Simulation summary

Within DD-r²SCAN, a Cu_Si center in zincblende SiGe (ordered alloy, total magnetic moment 0 μB for q = -1 and 1 μB for q = -2) (remark: the spin is unsure; such values missed their lab check) is found to have an emission width at 0 K (electron capture at charge -1) of 0.08 eV and an emission width at 0 K (hole capture at charge -2) of 0.07 eV.
The W_Hf–C_O pair in HfZrO4 (hafnium zirconate) (No. 7) (polar orthorhombic phase, Hf and Zr in alternate (001) planes, charge 0, on the O site with 2 Hf at 2.04 to 2.13 Å and 1 Zr at 2.17 Å, atom: C with 1 W at 1.78 Å, 1 Hf at 2.28 Å and 1 Zr at 2.31 Å, part of the defect) was studied in r²SCAN ΔSCF (remark: such values missed their lab check), where its core-level C 1s binding-energy shift (relative to C on O's site at charge -2) equals 1.85 eV, its initial-state part of the C 1s shift (relative to C on O's site at charge -2) equals 1.71 eV and its final-state (screening) part of the C 1s shift (relative to C on O's site at charge -2) equals 0.14 eV.
The reaction O-Al(NMe2)2* + H2O → O-Al(NMe2)(OH)* + HNMe2 (co-reactant's ligand exchange; following O-H* + Al(NMe2)3 → O-Al(NMe2)2* + HNMe2; the grafted Al is bonded to one O and one OH of the surface) on α-cristobalite SiO2(101) at a hydroxyl coverage of 4.9 nm⁻² (one OH per silanol Si) (simulation box cross-sectional area: 1.63 nm2) was studied in HSE06-D3(BJ)//r²SCAN+rVV10 with a ωB97M-V cluster correction (remark: not checked against measurements; includes a rearrangement of the surface), where its adsorption energy before reaction (negative if bound) equals -0.74 eV.
Within ωB97M-V/C-PCM//B3LYP-D4, the reaction of HF with Ti(OH)(OSiH3)3 in water to give SiH3(OH) and TiF(OH)(OSiH3)2 (undissociated solutes at 1 mol L⁻¹ in pure water, no explicit solvent molecules) (remark: checked against only a few measurements) is found to have a Gibbs energy of reaction at 25 °C of -25.7 kJ/mol.
Within rev-vdW-DF2, the Rh(C2H4)2(acac) adsorbate on Rh(111) in the presence of 10.2 pre-adsorbed O atoms per nm² (1.57 nm² cell, acac: acetylacetonate) (remark: includes a transfer of charge that depends on the cell, and is probably overstated) is found to have a longest Rh-C bond length within the adsorbate of 2.17 Å, a longest C-C bond length within the adsorbate of 1.50 Å, a longest Rh-O bond length within the adsorbate of 2.03 Å and a C-O bond length within the adsorbate of 1.29 Å.
Within r²SCAN, Cu substituting for Al at the Σ11 (113)[1-10] symmetric tilt grain boundary of L1₂ Al3Sc (solute coverage 0.9 atoms/nm²) (remark: not checked against measurements; the solute's site lies off the boundary plane) is found to have a segregation energy from the same sort of site in bulk Al3Sc (negative if bound) (most stable site) of 0.11 eV.
Randomly placed Ni atoms on Ru sites in Ru (P63/mmc) (3.1 per 100 lattice sites) was studied in r²SCAN on PBEsol geometries, where its rough share of the projected density of states at the Fermi level (on Ru) equals 96 % and its rough share of the projected density of states at the Fermi level (on Ni) equals 4 %.
Mn substituting for Ru at the Σ5 (210)[001] symmetric tilt grain boundary in CsCl-type RuAl (substituting on the most compressed Ru site, one solute atom per 1.19 nm²) was studied in r²SCAN (remark: not checked against measurements), where its segregation energy from a substitutional site in bulk RuAl (negative if bound) equals 0.26 eV.
A Ga atom (bonded to 5 O at 1.83 to 2.13 Å) in amorphous indium-gallium oxide (1:1 In:Ga) (undefected host, quenched structure no. 6) was studied in LAK on r²SCAN geometries (remark: such values missed their lab check; a learned potential made the glass), where its quadrupole coupling C_Q of ⁷¹Ga equals -13.4 MHz.
Within GGA-PBEsol, diffusion of Hf along the fcc Cu Σ5 (310)[001] symmetric tilt GB (remark: the same calculation in r2SCAN missed its lab check) is found to have a segregation energy from its most stable site in bulk Cu (negative if bound) of -1.52 eV.
An In atom (bonded to 6 O; 3.72 Å from the defect) at an O vacancy holding one H (charge +1; as H on metal; the missing O was bonded to 4 In; nearest metals In at 2.1 Å, In at 2.3 Å, In at 2.3 Å, In at 2.5 Å and In at 3.1 Å) in a-In–Ga–Zn–O with cation ratio In:Ga:Zn = 3:1:1 was studied in HSE06 on r²SCAN geometries (remark: such values missed their lab check, which had only other elements; a learned potential made the glass), where its quadrupole coupling C_Q of ¹¹⁵In equals -141 MHz.
the aqueous cleavage of the Ge-O bond of GeH(SiH3)2-OH (a cluster model of SiGe) by H2O2 (keeping its O-O bond) (3 further explicit waters, etchant at 1 mol/L, an alternative to the lowest path found, associative path) was studied in ωB97M-V/SMD//B3LYP-D4 (remark: this method missed its lab check), where its Gibbs energy barrier at 25 °C (largest rise from the reactants or any minimum reached first) equals 95.1 kJ/mol.
An O atom (bonded to 2 In and 2 Zn; 2.09 Å from the defect) at an O vacancy with one H 3.7 Å away (charge -1; as H on metal; the missing O was bonded to 2 In and 2 Zn; the metals nearest to the vacant site are Zn at 1.8 Å, In at 2.0 Å, Zn at 2.3 Å, In at 2.7 Å and In at 3.4 Å) in amorphous In-Ga-Zn oxide (In:Ga:Zn = 5:1:6) was studied in HSE06 on r²SCAN geometries (remark: such values missed their lab check; a learned potential made the glass; it may ionize in a larger cell; metals trap two of the electrons, and in HSE06 such forms are almost never as stable as charge +1), where its quadrupole coupling C_Q of ¹⁷O equals 2.79 MHz.
Hf on Y's site next to N on O's site in cubic Y2O3 (Ia-3) (in its lowest form at each charge) was studied in HSE (remark: its two charges lie on unlike sites or axes; not checked against measurements), where its transition level above valence band (+1/0) equals 2.05 eV, its pressure coefficient of the transition level's height above the valence band (+1/0) equals -4 meV/GPa and its pressure coefficient of the transition level's depth below the conduction band (+1/0) equals 33 meV/GPa.
A Cd_Al center in wurtzite aluminium nitride (No. 186) (charge 0, spin 1/2, about C3v symmetry, nucleus: Cd with 4 N at 2.12 to 2.26 Å, part of the defect, 2.26 Å from the atom with the most spin) was studied in r²SCAN on HSE06 geometries (remark: the isotropic part lacks core polarization), where its isotropic ¹¹¹Cd hyperfine coupling a equals 326 MHz and its axial ¹¹¹Cd hyperfine coupling b (A∥ = a + 2b) equals -53.1 MHz.
Within r²SCAN, α-Ga2O3 (R-3c) with W on 6.25% of the Ga sites (2.6×10²¹ cm⁻³) (periodic array of neutral dopants, at the undoped r2SCAN lattice, no spin-orbit coupling) (remark: not checked against measurements; the conduction band edge is ill-defined) is found to have a shift on doping of the lowest level into which the conduction band edge splits (majority spin) of 0.086 eV, a spectral weight of the lowest level into which the conduction band edge splits (majority spin) of 49 %, a shift on doping of the second-lowest level into which the conduction band edge splits (majority spin) of 0.174 eV and a spectral weight of the second-lowest level into which the conduction band edge splits (majority spin) of 47 %.
Within HSE, the Zn_Sn–Zn_Sn pair in tetragonal rutile tin(IV) oxide (charge -3, spin 1/2, about Cs symmetry, nucleus: Sn with 6 O at 2.00 to 2.08 Å, 4.66 Å from the atom with the most spin) (remark: the isotropic part lacks core polarization) is found to have an isotropic ¹¹⁹Sn hyperfine coupling a of 27.0 MHz and an axial ¹¹⁹Sn hyperfine coupling b (A∥ = a + 2b) of 0.55 MHz.
Within HSE06-D3//r²SCAN+rVV10, ClF3 adsorbed on hydroxylated β-Ga2O3(010), with 5.8 terminal OH and 5.8 bridging OH per nm² (coverage 0.73 per nm², intact) (remark: not checked against measurements; partly dissociated, with a bond stretched by over 18%; at best metastable, as a reacted form is lower in r2SCAN+rVV10) is found to have an adsorption energy (negative if bound) of -0.92 eV.
Within r²SCAN, the 3C polytype of SiC (F-43m) with titanium substituting for 6.25% of the carbon at a dopant density of 3.0×10²¹ cm⁻³ (neutral dopants in a periodic supercell, lattice constants fixed at the undoped r2SCAN values, 3m site symmetry, without SOC) (remark: not checked against measurements; the valence band edge is ill-defined) is found to have a calculated mean energy of the lowest impurity band in the gap (above the valence band edge) of 1.06 eV, a calculated bottom of the lowest impurity band in the gap (above the valence band edge) of 0.80 eV, a calculated top of the lowest impurity band in the gap (above the valence band edge) of 1.38 eV, a filling of the lowest impurity band in the gap of 100 %, a share on Ti of the lowest impurity band in the gap of 45 % and a share on Ti's neighbors of the lowest impurity band in the gap of 23 %.
Within RPBE//rev-vdW-DF2, the reaction AlI* → Al* + I* on Al/Cu-terminated θ-CuAl2(101) is found to have an activation barrier from the adsorbed reactant of 0.37 eV and an energy of the transition state relative to the gas-phase reactant of -1.37 eV.
C on O's site next to C on O's site in α-Al2O3 (R-3c) (charge +1, spin 1/2, about C1 symmetry, nucleus: Al with 5 O at 1.86 to 1.98 Å and 1 C at 2.04 Å, 2.04 Å from the atom with the most spin) was studied in DD-PBE0 on HSE06 geometries (remark: the sign means little, as η is near 1), where its quadrupole coupling eQVzz/h of ²⁷Al equals 3.66 MHz.
A Mg_i center in zincite (zinc monoxide) (in the q = +2 charge state) was studied in HSE06 (partly with r²SCAN force constants) + T-matrix (remark: not checked against measurements; the defect's scattering is probably a little low; a charged defect's resonance can depend on the cell's size; rough, as an atom is too loosely held to be harmonic), where its lowest resonant phonon-scattering frequency (sharp or broad, from the scattering phase shifts) equals 0.57 THz.
Within LDA, anatase TiO2:Bi,Ta (1 Bi and 1 Ta at Ti sites, 16-formula-unit cell) (lowest in energy of the arrangements tried, cell shape and volume relaxed, space group P1, parent anatase cell axes with a ≤ b) (remark: the same calculation in PBEsol on the r2SCAN+rVV10 structure missed its lab check) is found to have an optical permittivity along a of 6.68, an optical permittivity along b of 6.82 and an optical permittivity along c of 6.13.
Within r²SCAN with a full core hole, the O atom (of those within 4 Å) whose 1s level changes most at an O vacancy (charge 0) in amorphous gallium-zinc oxide (2:1 Ga:Zn) (remark: such values missed their lab check; a learned potential made the glass; some sites include a lasting rearrangement of the glass) is found to have an onset of the O K-edge absorption (where the cross-section reaches 0.25 Mb, with 1 eV broadening, calibrated to ZnO's measured peak, mean over the 3 sites where it's bonded to 1 Ga and 3 Zn) of 532.15 eV, a centroid of the O K-edge absorption (over 528 to 548 eV, with 1 eV broadening, calibrated to ZnO's measured peak, mean over 32 sites) of 538.75 eV, a centroid of the O K-edge absorption (over 528 to 548 eV, with 1 eV broadening, calibrated to ZnO's measured peak, lowest of 32 sites) of 538.28 eV, a centroid of the O K-edge absorption (over 528 to 548 eV, with 1 eV broadening, calibrated to ZnO's measured peak, highest of 32 sites) of 539.26 eV, a scatter (1σ) of the centroid of the O K-edge absorption (over 32 sites) of 0.22 eV and a centroid of the O K-edge absorption (over 528 to 548 eV, with 1 eV broadening, calibrated to ZnO's measured peak, mean over the 11 sites where it's bonded to 2 Ga and 1 Zn) of 538.79 eV.